{"formula": "LuPt2Al2", "sg": "I4/mmm", "xc": "DFT (r2SCAN)", "mean atomic volume [A^3/atom]": 17.9}